Calculated properties

DFT-r2SCAN predicts that SrCu<sub>6</sub>Ga<sub>6</sub> (#71) has a CIELAB lightness L* of 86, a redness (a*) of -1, a b* (CIELAB color) of 2 and a chroma C* of 2.
DFT-r2SCAN predicts that Sr<sub>3</sub>Pd<sub>4</sub>Ge<sub>2</sub> (#12) has a CIELAB lightness L* of 75, a redness (a*) of 0.00, a b* (CIELAB color) of 6 and a chroma C* of 6.
DFT-r2SCAN predicts that Ba4SrNb3O12 (Im-3m) has a CIELAB lightness L* of 42, a redness (a*) of -1, a b* (CIELAB color) of -5 and a chroma C* of 5.
DFT-r2SCAN gives Sc<sub>5</sub>Ni<sub>2</sub>Pt (#140) a CIELAB lightness L* of 75, a redness (a*) of 1, a b* (CIELAB color) of 3 and a chroma C* of 3.
DFT-r2SCAN gives BaTaS<sub>3</sub> (#62) a CIELAB lightness L* of 54, a redness (a*) of -1, a b* (CIELAB color) of -18 and a chroma C* of 18.
DFT-r2SCAN predicts that Ta2Nb5Mo4 (C2/m) has a CIELAB lightness L* of 81, a redness (a*) of 1, a b* (CIELAB color) of 2 and a chroma C* of 2.
DFT-r2SCAN predicts that BaAgAu2Si (P4/mmm) has a CIELAB lightness L* of 71, a redness (a*) of -1, a b* (CIELAB color) of 2 and a chroma C* of 2.
r²SCAN+rVV10 gives AuInTe (#156) a CIELAB lightness L* of 81, a redness (a*) of 1, a b* (CIELAB color) of -6 and a chroma C* of 6.
DFT-r2SCAN gives BaSrAg<sub>2</sub>Zn<sub>2</sub> (#164) a CIELAB lightness L* of 85, a redness (a*) of -1, a b* (CIELAB color) of -1 and a chroma C* of 1.
DFT-r2SCAN predicts that BaMg<sub>6</sub>In<sub>6</sub> (#71) has a CIELAB lightness L* of 89, a redness (a*) of -1, a b* (CIELAB color) of -1 and a chroma C* of 1.
DFT-r2SCAN gives Sc<sub>2</sub>Pd<sub>3</sub>Zn (#164) a CIELAB lightness L* of 70, a redness (a*) of 9, a b* (CIELAB color) of 14 and a chroma C* of 16.
DFT-r2SCAN predicts that Ba2AuIn (P21/m) has a CIELAB lightness L* of 74, a redness (a*) of -2, a b* (CIELAB color) of 12 and a chroma C* of 12.
DFT-r2SCAN gives Ti<sub>2</sub>TaRh (#123) a CIELAB lightness L* of 79, a redness (a*) of 1, a b* (CIELAB color) of 7 and a chroma C* of 7.
DFT-r2SCAN predicts that Sc<sub>4</sub>IrPd<sub>2</sub>Ag (#166) has a CIELAB lightness L* of 75, a redness (a*) of -6, a b* (CIELAB color) of 22 and a chroma C* of 23.
DFT-r2SCAN gives Zr<sub>4</sub>C<sub>2</sub>O (#12) a CIELAB lightness L* of 72, a redness (a*) of 4, a b* (CIELAB color) of 6 and a chroma C* of 7.
DFT-r2SCAN gives Hf<sub>5</sub>Ru<sub>6</sub>Al (#71) a CIELAB lightness L* of 75, a redness (a*) of 2, a b* (CIELAB color) of 4 and a chroma C* of 4.
DFT-r2SCAN gives Sc<sub>5</sub>CSe<sub>5</sub> (#12) a CIELAB lightness L* of 63, a redness (a*) of 0.00, a b* (CIELAB color) of -3 and a chroma C* of 3.
DFT-r2SCAN predicts that BaPt2Sb2 (C2/m) has a CIELAB lightness L* of 72, a redness (a*) of 3, a b* (CIELAB color) of 8 and a chroma C* of 8.
DFT-r2SCAN gives Sr<sub>3</sub>Zn<sub>4</sub>Ga<sub>2</sub> (#12) a CIELAB lightness L* of 82, a redness (a*) of -2, a b* (CIELAB color) of 27 and a chroma C* of 27.
DFT-r2SCAN predicts that CaPdAl<sub>2</sub> (#63) has a CIELAB lightness L* of 75, a redness (a*) of 4, a b* (CIELAB color) of 0.00 and a chroma C* of 4.
DFT-r2SCAN gives Dy<sub>4</sub>CrGa<sub>12</sub> (#229) a CIELAB lightness L* of 82, a redness (a*) of 3, a b* (CIELAB color) of 0.00 and a chroma C* of 3.
DFT-r2SCAN predicts that Ca<sub>2</sub>Pt<sub>3</sub>Ga<sub>4</sub>Ge (#115) has a CIELAB lightness L* of 85, a redness (a*) of -3, a b* (CIELAB color) of 10 and a chroma C* of 10.
DFT-r2SCAN gives Cu<sub>6</sub>InAl<sub>6</sub> (#71) a CIELAB lightness L* of 88, a redness (a*) of -1, a b* (CIELAB color) of -1 and a chroma C* of 1.
DFT-r2SCAN predicts that RhPdBi2 (P-3m1) has a CIELAB lightness L* of 82, a redness (a*) of 2, a b* (CIELAB color) of 7 and a chroma C* of 7.